DFT results

formula & case & theory & remark & result \\
\hline
interstitial H in amorphous In-Ga-Sn-Zn oxide (In:Ga:Sn:Zn = 2:1:1:2) & mean over sites & HSE06 hybrid DFT & a learned potential made the glass; not checked against measurements; the RPA puts such levels lower in energy; some of its traps are shallow in r2SCAN, and may ionise in a larger cell & transition level below conduction band (+1/-1) -0.86 eV; transition level below conduction band (+1/-1, after any downhill hop at each charge) -0.87 eV \\
interstitial hydrogen in amorphous indium titanium oxide (In:Ti = 5:1) & sample-averaged & r2SCAN meta-GGA & a learned potential made the glass; not checked against measurements; the RPA puts such levels lower in energy; single trapped electrons weren't searched, and may be lower in hybrids & transition level below conduction band (+1/-1, between each charge's most stable site, counting only the hydride at -1) -1.01 eV; transition level below conduction band (+1/-1, between each charge's most stable site) -0.63 eV \\
substitutional fluorine impurity (F_O) in an amorphous oxide of Ga and Zn in the atomic ratio 1:2 & O site with Ga–O = 1.85 Å and Zn–O = 2.01, 2.01, 2.10 Å before defect formation & HISS & a learned potential made the glass; not checked against measurements; one site in one model; may include the glass's own relaxation & transition level below conduction band (+1/-1) 0.32 eV \\
interstitial H in non-crystalline SnO2 & sample-averaged & HISS & a learned potential made the glass; not checked against measurements; some of its traps are shallow in r2SCAN, and may ionise in a larger cell & transition level below conduction band (+1/-1, between each charge's most stable site) -0.37 eV \\
Fe on N's site in free-standing monolayer h-BN & - & r2SCAN+rVV10 + SOC & the conduction band edge is a weakly bound state; such values missed their lab check & transition level below conduction band (+2/+1) 7.09 eV; transition level below conduction band (+1/0) 4.04 eV; transition level below conduction band (0/-1) 1.16 eV \\
N on O's site in amorphous Ga-Zn oxide (Ga:Zn = 1:1) & at an O site originally bonded to Ga at 1.86 Å, Ga at 1.87 Å, Zn at 1.93 Å & r2SCAN meta-GGA & a learned potential made the glass; not checked against measurements, and a related check on crystals missed; a single hole may be bound too weakly; one site in one model; the holes would rather be in the valence band & transition level below conduction band (+1/0) 2.01 eV; transition level above valence band (+1/0) -0.12 eV \\
O vacancy in amorphous In2O3 (in cells of 150 atoms) & O site adjacent to 4 × In, average of 8 such sites & HSE06 hybrid DFT & a learned potential made the glass; not checked against measurements; the RPA puts such levels lower in energy; leaves out sites that trap nothing; some of its traps are shallow in r2SCAN, and may ionise in a larger cell & transition level below conduction band (+2/0) -1.11 eV; transition level below conduction band (+2/0, after any downhill hop at each charge) -1.13 eV \\
N on O's site in amorphous In-Zn oxide (In:Zn = 5:1) & at an O site originally bonded to In at 2.04 Å, In at 2.07 Å, In at 2.11 Å & HISS & a learned potential made the glass; not checked against measurements, and a related check on crystals missed; a single hole may be bound too weakly; one site in one model; includes a lasting rearrangement of the glass & transition level below conduction band (0/-1) -0.10 eV; transition level above valence band (0/-1) 2.85 eV \\
substitutional fluorine impurity (F_O) in an amorphous oxide of In and Ga in the atomic ratio 1:5 & O site originally coordinated by three Ga atoms at 1.85, 1.85 and 1.89 Å & HSE06 hybrid DFT & a learned potential made the glass; not checked against measurements; one site in one model; one of its charges may have a lower form; the ion has left its site, so it's more like an interstitial near a neutral vacancy; includes a lasting rearrangement of the glass & transition level below conduction band (+1/-1) -0.37 eV \\
interstitial hydrogen in amorphous indium tungsten oxide (In:W = 5:1) & mean across sites & HSE06 (relaxed in HSE06) & a learned potential made the glass; not checked against measurements; the RPA puts such levels lower in energy; single trapped electrons weren't searched, and may be lower in hybrids & transition level below conduction band (+1/-1) -0.32 eV; transition level below conduction band (+1/-1, after any downhill hop at each charge) -0.30 eV; transition level below conduction band (+1/-1, counting only the hydride at -1) -0.72 eV \\
interstitial O2 in amorphous Ga-Zn-O (Ga:Zn = 5:1) & void-adjacent site where it sits as triplet O2 in charge state 0, neither O bonded to a metal & r2SCAN meta-GGA & a learned potential made the glass; not checked against measurements, and a related check on crystals missed; one site in one model & transition level below conduction band (0/-2) 0.71 eV; transition level below conduction band (0/-1) 0.50 eV; transition level below conduction band (-1/-2) 0.93 eV \\
an O vacancy in amorphous In-Ga-Zn oxide (In:Ga:Zn = 1:4:1) & mean over 3 sites with 1 In + 1 Ga + 1 Zn around the O site & HSE06 hybrid DFT & a learned potential made the glass; not checked against measurements; the RPA puts such levels lower in energy; some of its traps are shallow in r2SCAN, and may ionise in a larger cell & transition level below conduction band (+2/0, after any downhill hop at each charge) 0.17 eV \\
low-density amorphous InGaZnO4 (mass density 5.53 g/cm³) containing an O_i defect & at a site where it rests at charge 0 as a peroxide ion, with O bonded to Zn at 2.00 Å, In at 2.16 Å, and O bonded to Zn at 2.06 Å, Zn at 2.11 Å, In at 2.28 Å & DD-PBE0 & a learned potential made the glass; not checked against measurements, and a related check on crystals missed; a single hole may be bound too weakly; one site in one model; includes a lasting rearrangement of the glass & transition level below conduction band (-1/-2) 1.80 eV; transition level above valence band (-1/-2) 1.88 eV \\
self-trapped holes (a peroxide at charge +2) in amorphous In-Ga-Zn oxide (In:Ga:Zn = 5:1:3) & within a few Å of an O site at the valence band maximum, originally coordinated to one Zn (1.89 Å) and three In (2.07, 2.24, 2.24 Å) & r2SCAN meta-GGA & a learned potential made the glass; not checked against measurements, and a related check on crystals missed; a single hole may be bound too weakly; one site in one model; the holes would rather be in the valence band & transition level below conduction band (+2/+1) 1.22 eV; transition level above valence band (+2/+1) -0.36 eV \\
O vacancy in amorphous In–Y–O with a cation ratio In:Y of 5:1 & mean across sites & HSE06 hybrid DFT & a learned potential made the glass; not checked against measurements; the RPA puts such levels lower in energy; some of its traps are shallow in r2SCAN, and may ionise in a larger cell; leaves out sites that trap nothing; at some sites another trap is over 1 eV lower & transition level below conduction band (+2/0) -0.39 eV; transition level below conduction band (+2/0, after any downhill hop at each charge) -0.50 eV; transition level below conduction band (+2/0, with both charges kept at one site) -0.06 eV \\
H_i defect in amorphous In-Sn-Zn oxide, cation ratio In:Sn:Zn = 3:1:2 & sample-averaged & HSE06 (relaxed in HSE06) & a learned potential made the glass; not checked against measurements; the RPA puts such levels lower in energy & transition level below conduction band (+1/-1, between each charge's most stable site, counting only the hydride at -1) -1.18 eV \\